First-principles data

Crystal & System & Theory & Remark & Closest gold–silicon distance, charge state -3 [Å] \\
\hline
sinoite (Si₂ON₂) & Auᵢ & r2SCAN & this charge state isn't settled & 2.56 \\